First-principles data

Gd2LiAsO6 in P2_1/c by PBE -> ρ 7.20 g/cm³, ΔE vs. competing phases 48 meV per atom, E_coh per atom 5.63 eV/atom
AlNi2Hf2 in P4/mbm by r2SCAN -> ρ 10.54 g/cm³, ΔE vs. competing phases 17 meV per atom, E_coh per atom 5.71 eV/atom, total DOS at the Fermi energy 0.58 per eV per atom
Sr2MnRhO6 in Cmc21 by r2SCAN -> ρ 5.82 g/cm³, ΔE vs. competing phases 29 meV per atom, E_coh per atom 5.14 eV/atom
LiMnPd2O6 in C2/m by r2SCAN+U -> ρ 5.33 g/cm³, ΔE vs. competing phases 76 meV per atom
V2La2As2O3 in I4/mmm by r2SCAN -> ρ 6.19 g/cm³, E_coh per atom 5.87 eV/atom, total DOS at the Fermi energy 0.282 per eV per atom
high-temperature barium metagermanate by r2SCAN -> ρ 5.02 g/cm³, ΔE vs. competing phases 15 meV per atom, E_coh per atom 5.37 eV/atom [experimental value: BaGeO3 (hexagonal): density 4.73 g/cm³]
ZnGeS2 in P6_3mc by r2SCAN -> ρ 4.06 g/cm³, ΔE vs. competing phases 115 meV per atom, E_coh per atom 3.34 eV/atom
AlSbO3 in C2/m by PBE -> ρ 3.80 g/cm³, ΔE vs. competing phases -18 meV per atom, E_coh per atom 5.25 eV/atom
Pd2BaAs2 in I4/mmm by r2SCAN -> ρ 7.47 g/cm³, ΔE vs. competing phases 16 meV per atom, E_coh per atom 4.03 eV/atom, total DOS at the Fermi energy 0.43 per eV per atom
Ba3Mn2O8 in R-3m by r2SCAN -> ρ 5.34 g/cm³, ΔE vs. competing phases -63 meV per atom, E_coh per atom 5.28 eV/atom [experimental value: density 5.25 g/cm³]
GaHgI3Br in P-1 by optB86b-vdW -> ρ 5.54 g/cm³
FeMnNiCl6 in Pnn2 by r2SCAN -> ρ 3.45 g/cm³, ΔE vs. competing phases 31 meV per atom, E_coh per atom 3.49 eV/atom